Simulation summary

Calculations on Rb3LaPu2S6 (C2/m) with r2SCAN+rVV10 yield a magnetization M of 0.83 μB per atom.
With DFT-r2SCAN, we obtain for the 119Sn Mössbauer spectrum of Rb2Sn2O3 (R-3m) a δ(Sn) relative to CaSnO3 or SnO2 of 2.15 mm/s, a quadrupole splitting ΔE_Q of Sn of 1.73 mm/s, a principal EFG component V_zz at the Sn site of -20.9 ×10²¹ V/m² and an asymmetry parameter of the electric field gradient at Sn of 0.00.
Calculations on Nb4InC2Bi (P-6m2) with DFT-r2SCAN yield an E_f of -0.38 eV/atom.
Calculations on YZrP2 (R-3m) with DFT-r2SCAN yield a Zr–P nearest-neighbor distance of 2.68 angstrom and an Y–P nearest-neighbor distance of 2.79 angstrom.
With DFT-r2SCAN, we obtain for BaNiS2 (P4/nmm) a max. atomic-sphere spin moment m_s of 1.09 Bohr magnetons.
With DFT-r2SCAN, we obtain for MnFe6Ge (P-6m2) a Mn 3d PDOS at E_F (states/eV/Mn atom) of 0.30, a Fe 3d PDOS at E_F (states/eV/Fe atom) of 0.47, a Ge 4s PDOS at E_F (states/eV/Ge atom) of 0.021 and a Ge 4p PDOS at E_F (states/eV/Ge atom) of 0.35.
Calculations on Ta6MoIr (I4/mmm) with DFT-r2SCAN yield a mean Bader atomic volume of tantalum of 16.3 Å3, a mean Bader atomic volume of molybdenum of 17.2 Å3 and a mean Bader atomic volume of iridium of 22.0 Å3.
Calculations on VAu7 (Fm-3m) with DFT-r2SCAN yield a Fermi-level density of states of 0.43 per eV per atom.
Calculations on K2B12F12·2H2O (P2_1/c) with DFT-HSE06 yield a calculated band gap of 4.00 eV.
Calculations on LaY4Sb5 (Immm) with r2SCAN+rVV10 yield an Y–Sb nearest-neighbor distance of 3.09 angstrom and a La–Sb nearest-neighbor distance of 3.13 angstrom.
With DFT-r2SCAN, we obtain for ZrGe2O6 (C2/c) a mean Bader atomic volume of zirconium of 10.5 Å3, a mean Bader atomic volume of germanium of 7.6 Å3 and a mean Bader atomic volume of oxygen of 16.5 Å3.
With DFT-r2SCAN, we obtain for MgGaAlF6 (P312) a magnitude of e²qQ/h at the Ga site of 5.17 MHz, a highest-frequency Ga NQR line of 2.58 MHz, a principal EFG component V_zz at the Al site of 0.24 ×10²¹ V/m², an asymmetry parameter of the electric field gradient at Al of 0.00, a magnitude of e²qQ/h at the Al site of 0.851 MHz and a highest-frequency Al NQR line of 0.255 MHz.